Simulation summary

LC-ωPBE-D3(BJ)/SMD//B3LYP-D4 predicts that Si–N bond cleavage by aqueous HF2⁻ in the silicon nitride cluster model Si(NH2)2F-NHSiH3 (4 extra explicit H2O, [etchant] = 1 M, associative pathway) (remark: this method missed its lab check) has a G_rel of the product complex (25 °C, reference: infinitely separated reactants) of -50.9 kJ/mol. ωB97M-V/SMD//B3LYP-D4 gives the wet-etch step in which aqueous HF2⁻ breaks the Hf-O bond of the HfO2 cluster model Hf(OH)3-OHf(OH)3 (no further explicit waters, etchant at 1 mol/L, a path on which the metal first binds the new group) (remark: this method missed its lab check; includes the metal's uptake of water; the metal may hold too few waters; with so few waters the separated reactants lie too high, so the etchant seems too reactive; forms with a further bridge, which can be much lower, were left out) a G_rel of the product complex (25 °C, reference: infinitely separated reactants) of -72.9 kJ/mol. ωB97M-V/C-PCM//B3LYP-D4 gives the reaction in which water, assisted by HF, cleaves the B–F bond of [B(OH)3-F]⁻ in aqueous solution (3 extra explicit H2O, [etchant] = 1 M, dissociative mechanism) (remark: this method missed its lab check) a G_rel of the product complex (25 °C, reference: infinitely separated reactants) of 23.3 kJ/mol. LC-ωPBE-D3(BJ)/SMD//B3LYP-D4 gives the breaking of the silicon-silicon bond in SiH(OH)2-SiH3 (a molecular model of silicon) by the OH⁻ ion in water (3 extra explicit H2O, [etchant] = 1 M, associative pathway) (remark: this method missed its lab check) a G_rel of the product complex (25 °C, reference: infinitely separated reactants) of -111.4 kJ/mol.